Calculated properties

PBEsol on HSE06 geometries gives C on Si's site next to a vacancy of Si in diamond cubic Si (Fd-3m) (charge -1, spin 1/2, about Cs symmetry, nucleus: Si with 3 Si at 2.37 to 2.49 Å, 3.66 Å from the atom with the most spin, mean of 2 alike) a spin-up minus spin-down electron count in the atom's Voronoi cell of 0.028 electrons. r2SCAN on HSE06 geometries predicts that interstitial Ti in 4H-SiC (P63mc) (4H polytype, charge 0, spin 1, about Cs symmetry, nucleus: C with 4 Si at 1.88 to 1.89 Å, 4.99 Å from the atom with the most spin, mean of 2 alike) (remark: the ground state is unsure) has a spin-up minus spin-down electron count in the atom's Voronoi cell of 0.007 electrons. hybrid DFT (HSE06) gives a boron dopant on a silicon site adjacent to a boron dopant on a silicon site in quartz (SiO2) (P3221) (charge -1, spin 1/2, about C1 symmetry, nucleus: Si with 4 O at 1.60 to 1.63 Å, 3.81 Å from the atom with the most spin) a spin-up minus spin-down electron count in the atom's Voronoi cell of 0.001 electrons, a p-projected spin magnetization within the atom's PAW sphere of 0.001 electrons and a d contribution to the site's PAW-sphere spin magnetisation of 0.001 electrons. hybrid DFT (HSE06) predicts that an arsenic dopant on a nitrogen site in β-Si3N4 (charge -1, spin 1/2, on the N site with 3 Si at a mean 1.74 Å, about C1 symmetry, nucleus: Si with 4 N at 1.73 to 1.76 Å, 3.17 Å from the atom with the most spin) (remark: this charge is never the stable one) has a spin-up minus spin-down electron count in the atom's Voronoi cell of 0.021 electrons, a PAW-sphere s spin population of the atom of 0.009 electrons, a p-projected spin magnetization within the atom's PAW sphere of 0.010 electrons and a d contribution to the site's PAW-sphere spin magnetisation of 0.001 electrons.